Calculations on a Pb substitutional on Ag (Pb_Ag) in AlAgCo in P3m1 (substituted fraction x = 1/9) with MACE-MPA-0 (machine-learned potential) yield a substitution energy of 0.16 eV.
With PET-MAD-S 1.6 (machine-learned potential), we obtain for an Al substitutional on Cd (Al_Cd) in CdMg₂PAs in P3m1 (substituted fraction x = 1/6) a substitution energy of -0.58 eV.
With PET-MAD-S 1.6 (machine-learned potential), we obtain for Ge substituting for Sb (next to 8 Cu and 4 Ni) in Ni3Cu3Sb2 in P-4m2 (1 in 8) a substitution energy of -0.34 eV.
With r²SCAN, we obtain for N substituting for O (4-fold site) in HfO2 in Pbca (1 in 32) a substitution energy of 5.62 eV.
Calculations on a Cu substitutional on Cd (Cu_Cd) in Zn₅CdSTe₅ in P3m1 (substituted fraction x = 1/4) with r²SCAN yield a substitution energy of 0.86 eV.
With r²SCAN, we obtain for a Cd substitutional on Al (Cd_Al) (4-fold site) in Al₂CTe in R3m (substituted fraction x = 1/32) a substitution energy of 1.49 eV.
With PET-OMat-S (machine-learned potential), we obtain for an Ir substitutional on Ni (Ir_Ni) in B20 nickel monosilicide (substituted fraction x = 1/16) a substitution energy of -0.33 eV.
With vdW-DF-C09, we obtain for As substituting for Ge (site 4 of 4) in SiGe in P1 (1 in 16) (remark: doubtful: it includes the strain energy of another functional's geometry) a substitution energy of 0.59 eV.